Computed values

compound & symmetry & case & functional & electron affinity [eV] \\
\hline
diamond-cubic Ge & Fd-3m & (001) surface, 8.5 Å film, hydrogen-capped & revPBE+D3(BJ) & 3.3 \\